| Formula | Functional | Remark | log10 of the desorption rate constant in s⁻¹ at 200 °C | log10 of the desorption rate constant in s⁻¹ at 300 °C | log10 of the desorption rate constant in s⁻¹ at 400 °C |
|---|---|---|---|---|---|
| W(110) with adsorbed Al(CH3)3 | detailed balance with unit sticking on r²SCAN+rVV10//rev-vdW-DF2 | the same calculation in rev-vdW-DF2 missed its lab check on binding energies; some starts fell apart, so it may be short-lived | -5.1 | -0.9 | 2.1 |
| cyclo[C(CHCH3)CHCHCHCH] adsorbed on Ni(111) | detailed balance with unit sticking on RPBE//rev-vdW-DF2 | the same calculation in rev-vdW-DF2 missed its lab check on binding energies | 9.8 | 11.3 | 12.4 |